monoclinic Pd<sub>4</sub>ZrHf<sub>2</sub>P<sub>4</sub> [Pm, No. 6] by r²SCAN -> electric field gradient (EFG) V<sub>zz</sub> at zirconium nuclei -2.88 ×10²¹ V/m², asymmetry parameter η of the Zr EFG tensor 0.13, Zr quadrupolar coupling constant C<sub>Q</sub> (absolute value) 12.2 MHz, highest pure quadrupole resonance frequency of zirconium 3.66 MHz